Computed values

Compound & Functional & Remark & Intrinsic activation energy of the surface step, from the adsorbed reactant [eV] \\
\hline
CH3C(CH2)CHC(CH3)CH2O(a) → CH3C(CH)CHC(CH3)CH2O(a) + H(a) on the Ru(10-11) facet & r2SCAN+rVV10//rev-vdW-DF2 & the same calculation in rev-vdW-DF2 missed its lab check & 0.45 \\